cubic diamond (C), Ga_C by r2SCAN meta-GGA -> unpaired electrons (charge 0) 1, unpaired electrons (charge -1) 0.0, local moment on the Ga atom (charge 0, in its PAW sphere) 0.14 μB
hydroxylated monoclinic ZrO2(-111), with 4.5 bridging OH per nm², reaction C2H3O2* + H2 → AcOH + H* at a full inhibitor layer of acetic acid (bound by AcOH + OH* → C2H3O2* + H2O; 4.5 per nm²), 1.33 nm² cell, gas at 10 Pa by transition-state theory on HSE06-D3(BJ)//r2SCAN+rVV10 (remark: r2SCAN+rVV10 missed its lab check on layers' densities and losses; with estimated vibrations) -> Arrhenius activation energy of desorption of the gaseous product (250 °C) 1.28 eV, log10 of the rate constant of desorption of the gaseous product in s⁻¹ (250 °C) 5.3
amorphous In-Ga-Zn oxide (In:Ga:Zn = 2:1:1), H atom (neighbours Ga at 1.57 Å (which has 3 O); nearest O at 2.59 and 2.72 Å) at interstitial H (charge -1; as H on metal; nearest metals Ga at 1.6 Å, Zn at 2.4 Å, In at 2.7 Å, In at 3.3 Å and In at 3.3 Å) by LAK on r2SCAN geometries (remark: such values missed their lab check, which had only other elements; a learned potential made the glass; usually not the lowest form at this charge) -> quadrupole coupling C_Q of ²H 0.077 MHz, field-gradient asymmetry η 0.08
amorphous SiO2 with 4.1 OH/nm², reaction [C4H7O2]* + Hf(NMe2)4 → NMe2* + [C4H7O2]Hf(NMe2)3 (Hf(NMe2)4 = tetrakis(dimethylamido)hafnium) at a full inhibitor layer of butanoic acid (bound by nPrCOOH + OH* → C4H7O2* + H2O; 3.4 per nm²), less one molecule per cell,, surface cell area 1.45 nm², p = 10 Pa by transition-state theory on optB88-vdW//r2SCAN+rVV10 (remark: not checked against measurements; a higher saddle may lie on the way; an unconfirmed saddle; one patch of a glass that a learned potential made; the by-product is still bonded; the slab has a lower form; with estimated vibrations) -> log10 of the net rate per site in s⁻¹, ignoring competing reactions (150 °C) -5.9, log10 of the net rate per site in s⁻¹, ignoring competing reactions (250 °C) -5.8, log10 of the net rate per site in s⁻¹, ignoring competing reactions (350 °C) -5.7
β-Si3N4(0001) surface terminated with 6.0 OH nm⁻² and 6.0 NH nm⁻², H2 adsorbed on a full inhibitor layer of bis(dimethylamino)dimethylsilane (bound by SiMe2(NMe2)2 + H* → SiC4H12N* + C2H7N; 2.0 per nm²), surface cell area 1.50 nm², p = 10 Pa by transition-state theory on ωB97M-V//r2SCAN+rVV10 (remark: r2SCAN+rVV10 missed its lab check on layers' densities and losses; the slab has a lower form) -> log10 of the equilibrium fractional coverage by the intact molecule, ignoring reactions (250 °C) -6.2
gaseous Ni(MeCp)F, name: fluoro(methylcyclopentadienyl)nickel by binary-encounter-Bethe (BEB) theory on Hartree-Fock orbitals with an ωB97M-V threshold (remark: not checked against measurements; its ionization threshold is unsure; Hartree-Fock's electronic state may differ from DFT's) -> peak total electron-impact ionization cross section 15.5 Å², electron energy at the peak of the ionization cross section 88 eV
acid dissociation [Cu(HO2)(H2O)4]⁺ ⇌ [Cu(HO2)(OH)(H2O)3] + H⁺ in water, ligand, in any protonation state: peroxide by r2SCAN-D4/SMD//B3LYP-D4 with 12 explicit outer waters (remark: the same calculation in ωB97M-V/SMD missed its lab check; the method's mean absolute error on like measurements is 2.6 log units) -> pKa at 25 °C 4.2
pristine Ru(0001), reaction CoCp2 → C10H9Co* + H* (by C-H scission; CoCp2 = bis(cyclopentadienyl)cobalt), 1.01 nm² of surface per supercell by RPBE//r2SCAN+rVV10 (remark: not checked against measurements) -> reaction energy (from the separated reactants to the adsorbed products) -0.53 eV
clean Mo(110) surface versus an a-HfO2 surface with 6.7 OH groups per nm², initial uptake of tetrakis(dimethylamido)hafnium with no inhibitor, precursor supplied at 10 Pa by transition-state theory on optB88-vdW//r2SCAN+rVV10 (no better than guessing on published processes) (remark: r2SCAN+rVV10 missed its lab check on sticking probabilities; first steps on ideal surfaces, not a film's selectivity; one patch of a glass that a learned potential made; this approach missed its lab check on selectivity; uptake on Mo(110) may be too high) -> log10 of the uptake rate on Mo(110) over that on HfO2 (150 °C) 0.0, log10 of the uptake rate on Mo(110) over that on HfO2 (250 °C) 0.0, log10 of the uptake rate on Mo(110) over that on HfO2 (350 °C) 0.0
the gas-phase reaction SiH3(CH2tBu) → SiH2 + neopentane by ωB97M-V//PBE0-D3(BJ) (remark: this method missed its lab check) -> activation enthalpy at 298 K (one step) 289.8 kJ/mol, Gibbs energy of activation at 298 K and 1 bar (one step) 288 kJ/mol, Gibbs energy of activation at 500 K and 1 bar (one step) 286 kJ/mol, Gibbs energy of activation at 700 K and 1 bar (one step) 285 kJ/mol
low-density a-InGaZnO4 model with ρ = 4.75 g·cm⁻³, O atom (bonded to 3 In; 3.72 Å from the defect) at interstitial H (charge -1; as a hydroxyl; nearest metals Ga at 2.4 Å, Zn at 2.5 Å, In at 2.5 Å, Zn at 3.0 Å and In at 3.0 Å) by HSE06 on r2SCAN geometries (remark: such values missed their lab check; a learned potential made the glass; it may ionize in a larger cell; metals trap two of the electrons, and in HSE06 such forms are almost never as stable as charge +1) -> quadrupole coupling C_Q of ¹⁷O 4.79 MHz
H2 adsorbed on Rh(211) by RPBE//rev-vdW-DF2 (remark: the same calculation in rev-vdW-DF2 missed its lab check) -> adsorption energy (negative if bound) -0.38 eV
gas-phase oxidative addition MoCp2 + H2 → MoH2Cp2 by ωB97M-V//ωB97X-D3(BJ) (remark: this method missed its lab check on activation energies) -> activation enthalpy at 298 K (from separated reactants, triplet path) 80.5 kJ/mol
splitting of cyclo[CH2CH2CH2CHCHCH] into cyclohexa-1,3-diene and atomic hydrogen on molybdenum (110) (all species adsorbed), chd: 1,3-cyclohexadiene by RPBE//rev-vdW-DF2 -> activation barrier from the adsorbed reactant 0.44 eV
amorphous Ga-Zn mixed oxide with a molar Ga-to-Zn ratio of 1:5, Zn atom (bonded to 4 O at 1.90 to 2.06 Å) (the lower in coupling of 2 such), no defects, quench #1 by HSE06 on r2SCAN geometries (remark: such values missed their lab check; a learned potential made the glass) -> quadrupole coupling C_Q of ⁶⁷Zn -26.4 MHz
amorphous 2:3:1 indium-gallium-zinc oxide, Zn atom (neighbours O at 1.99, 2.01, 2.03 and 2.18 Å; nearest metal Ga at 3.15 Å; 2.03 Å from the defect) at an O vacancy (charge +1; the missing O was bonded to 2 Ga and 1 Zn; nearest metals Ga at 1.8 Å, Zn at 2.0 Å, In at 2.5 Å, Ga at 3.0 Å and Zn at 3.2 Å) by HSE06 on r2SCAN geometries (remark: a learned potential made the glass; it may ionize in a larger cell; this form is never the stable one in HSE06) -> net s spin on the atom (in its PAW sphere) 0.017 electrons, net p spin on the atom (in its PAW sphere) 0.015 electrons, net d spin on the atom (in its PAW sphere) 0.006 electrons
H-terminated 4H-SiC(0001) (one H per surface Si atom), reaction Si-H* + MoOCl4 → Si-(MoOCl4·H)*, 0.98 nm² of surface per supercell by HSE06-D3(BJ)//r2SCAN+rVV10 with a ωB97M-V cluster correction (remark: r2SCAN+rVV10 missed its lab check on barriers; on the hexagonally stacked one of this polytype's two terraces) -> transition-state energy (relative to the separated reactants) 1.03 eV
gas-phase reaction MgCp(OiPr) → MgCp + OiPr by a collision-limit estimate on r2SCAN-D4//PBE0-D3(BJ) (remark: not checked against measurements) -> log10 of an upper bound on the high-pressure rate constant in s⁻¹ (200 °C) -23.9, log10 of an upper bound on the high-pressure rate constant in s⁻¹ (300 °C) -16.6, log10 of an upper bound on the high-pressure rate constant in s⁻¹ (400 °C) -11.4
baddeleyite-type HfO2, Mo_i, charge +3, spin 1/2, about C1 symmetry, nucleus: Mo with 7 O at 2.03 to 2.29 Å and 1 Hf at 2.50 Å, part of the defect and with the most spin by HSE06 hybrid DFT (remark: not checked against measurements; the sign means little, as η is near 1) -> quadrupole coupling eQVzz/h of ⁹⁵Mo -9.05 MHz, field-gradient asymmetry η 1
C interstitial near SiO2 on polar-face 4H-SiC, 1.0 Å into the amorphous SiO2 from interface 1, the Si face, (0001), of 4H-SiC against SiO2, bonded to 1 H + 1 O + 1 Si at charge +2, bonded to 1 O + 3 Si at charge -2 by HSE06 hybrid DFT (remark: one site in one model; a metastable level; the defect moves or rebonds away from this site; this method missed its lab check) -> vertical level above valence band of 4H-SiC (charge +2 to +1) 1.67 eV, relaxation energy after the vertical transition (charge +2 to +1) 1.06 eV, mass-weighted displacement ΔQ between the charge states (+2/+1) 3.9 amu^½ Å
wurtzite CdS, C_Cd, at the chemical-potential limit giving the lowest formation energy, Δμ(C) = 0 eV, Δμ(Cd) = -1.57 eV (elemental references) by r2SCAN+rVV10 with HSE06 band edges (remark: not checked against measurements) -> formation energy with Fermi level at valence band top (charge +2) 1.97 eV, formation energy with Fermi level at valence band top (charge +1) 2.91 eV, formation energy with Fermi level at valence band top (charge 0) 4.91 eV, formation energy with Fermi level in mid gap 4.02 eV
amorphous 1:3:2 indium-gallium-zinc oxide, O atom (bonded to 2 Ga and 2 Zn at 1.90 to 2.03 Å), no defects, quench #7 by HSE06 on r2SCAN geometries (remark: such values missed their lab check; a learned potential made the glass) -> quadrupole coupling C_Q of ¹⁷O -2.12 MHz
bare (110) face of RuAl, surface Al atom (bonded to 6 Ru and 4 Al, and to B of the adsorbate; level with the adsorbate-free surface's top heavy atom) beside intact adsorbed BH3, at a coverage of 1.00/nm² by r2SCAN on r2SCAN+rVV10 geometries (remark: partly dissociated, with a bond stretched by over 18%) -> Bader charge of Al (ground state) 1.84 e, Bader charge of Al (with the core hole, counting its charge) 0.40 e
reaction Si3H8* + Br* → SiH3SiH2SiH2* + HBr* on Si-terminated ZrSi2(021) (axes c < a < b) by optB88-vdW//rev-vdW-DF2 (remark: not checked against measurements; a pose with a barely broken bond is lower) -> reaction energy (each species adsorbed separately) 0.67 eV